Simulation summary

B3LYP-D4/C-PCM with no outer waters predicts that the [FeCl$_{2}$(OH)(H$_{2}$O)]⁻ anion in water (distorted tetrahedral, quintet) has a d$_{min}$(Fe–Cl) of 2.337 Å, a max. Fe-Cl bond distance of 2.358 Å, an iron–hydroxide bond length of 1.911 Å and a d(Fe–OH2) of 2.171 Å.